NF3 adsorbed on dehydrated a-SiO2 with strained, exposed Si sites and a free OH density of 1.4 nm⁻², coverage 0.69 per nm², intact | HSE06-D3//r2SCAN+rVV10 (remark: the same calculation in r2SCAN+rVV10 missed its lab check; one small patch, and a learned potential made the glass; the surface is metastable, as it has a lower form; at best metastable, as a reacted form is lower in r2SCAN+rVV10) | E_slab+ads − E_slab − E_ads,free -0.21 eV
Sb(NMe2)3 adsorbed on hydroxylated α-Al2O3(0001), with 15.3 bridging OH per nm², coverage 0.73 per nm², intact | HSE06-D3//r2SCAN+rVV10 (remark: not checked against measurements) | E_slab+ads − E_slab − E_ads,free -1.02 eV
H2O adsorbed on silicon (100)-(2×1) terminated with one F per dimer atom, coverage 0.85 per nm², intact | HSE06-D3//r2SCAN+rVV10 (remark: not checked against measurements) | E_slab+ads − E_slab − E_ads,free -0.52 eV
SiH4_ads on molybdenum (110) | r2SCAN+rVV10//rev-vdW-DF2 (remark: the same calculation in rev-vdW-DF2 missed its lab check; some starts fell apart, so it may be short-lived) | chemisorption or physisorption energy (negative if bound) -2.78 eV
B2H6 on an a-Si3N4 slab with 4.3 NH2 and 4.3 NH per nm², coverage 0.86 per nm², intact | r2SCAN+rVV10 (remark: not checked against measurements; one small patch, and a learned potential made the glass; the surface is metastable, as it has a lower form; at best metastable, as a reacted form is lower in r2SCAN+rVV10) | E_slab+ads − E_slab − E_ads,free -0.39 eV
TiCl4/a-HfO2, clean amorphous surface, coverage 0.84 per nm², intact | RPBE-D3//r2SCAN+rVV10 (remark: not checked against measurements; partly dissociated, with a bond stretched by over 18%; one small patch, and a learned potential made the glass) | E_slab+ads − E_slab − E_ads,free -2.39 eV